Crystal & Method & Remark & Result \\
\hline
glassy (Ta$_{2}$O$_{5}$)$_{0.272}$(HfO$_{2}$)$_{0.529}$(Sc$_{2}$O$_{3}$)$_{0.199}$ & r²SCAN with HSE06's shift & a learned potential made the glass & calculated Tauc gap 4.90 eV; refractive index at 633 nm 2.096 \\
glassy (TiO$_{2}$)$_{0.453}$(PbO)$_{0.368}$(HfO$_{2}$)$_{0.126}$(Nb$_{2}$O$_{5}$)$_{0.053}$ & r²SCAN with HSE06's shift & a learned potential made the glass & calculated Tauc gap 3.75 eV; refractive index at 633 nm 2.312 \\
glassy Ge$_{24}$Te$_{76}$ (at.%) & r²SCAN & a learned potential made the glass & static dielectric constant 26.5 \\
glassy (SiO$_{2}$)$_{0.638}$(B$_{2}$O$_{3}$)$_{0.227}$(SrO)$_{0.135}$ & r²SCAN & a learned potential made the glass & static dielectric constant 4.94 \\
glassy Ge$_{44}$Si$_{23}$Te$_{20}$Se$_{13}$ (at.%) & r²SCAN & a learned potential made the glass & static dielectric constant 17.0 \\
glassy As$_{50}$S$_{50}$ & r²SCAN with HSE06's shift & a learned potential made the glass & refractive index at 1550 nm 2.603 \\
amorphous Zn50Sn29Ga21 oxide & r²SCAN+rVV10 & a learned potential made the glass & density 5.906 g/cm³; Young's modulus 110 GPa; mean coordination of the cations 4.83; mean bond length 2.000 Å; formation energy -1.73 eV/atom \\
glassy As$_{47}$Se$_{53}$ (at.%) & r²SCAN+D3 & a learned potential made the glass & formation energy -0.00852 eV/atom \\
glassy Ge$_{18}$As$_{27}$Sb$_{5}$Te$_{50}$ (at.%) & r²SCAN+rVV10 & a learned potential made the glass & density 5.394 g/cm³; Young's modulus 22.5 GPa; mean coordination 2.72; mean bond length 2.643 Å; formation energy 0.0710 eV/atom \\
amorphous Al82Ta18 oxide & r²SCAN & a learned potential made the glass & static dielectric constant 10.1 \\
glassy (SnO$_{2}$)$_{0.414}$(ZnO)$_{0.402}$(Al$_{2}$O$_{3}$)$_{0.183}$ & r²SCAN+rVV10 & a learned potential made the glass & density 5.374 g/cm³; Young's modulus 128 GPa; mean coordination of the cations 5.02; mean bond length 1.974 Å; formation energy -2.15 eV/atom \\
glassy (Ta$_{2}$O$_{5}$)$_{0.48}$(Al$_{2}$O$_{3}$)$_{0.146}$(ZrO$_{2}$)$_{0.293}$(BaO)$_{0.081}$ & r²SCAN with HSE06's shift & a learned potential made the glass & calculated Tauc gap 4.80 eV; refractive index at 633 nm 2.043 \\